DFT results

Within DFT-r2SCAN, W on Ga's site with added H near the interface of amorphous Al2O3 on β-Ga2O3(-201) (0.3 Å deep, β-Ga$_{2}$O$_{3}$ side of interface 1) (remark: one site in one model; one charge is only metastable; not checked against measurements) is found to have a transition level above valence band of β-Ga2O3 (+1/0) of 3.10 eV. an O vacancy with 2 N in place of 2 O beside it near the interface of amorphous SiO2 on β-Ga2O3(-201) (1.0 Å into the β-Ga2O3 from interface 1) was studied in DFT-HSE06 (remark: one site in one model; one charge is only metastable; the defect moves or rebonds away from this site; includes a wider rearrangement of the stack; this method missed its lab check), where its transition level above valence band of β-Ga2O3 (0/-1) equals 5.70 eV and its transition level above valence band of β-Ga2O3 (0/-2) equals 4.88 eV.